Computed values

Within r2SCAN, the (11-26) surface of LuHf2Os6 (R-3m) is found to have a surface energy σ of 2.81 J/m2.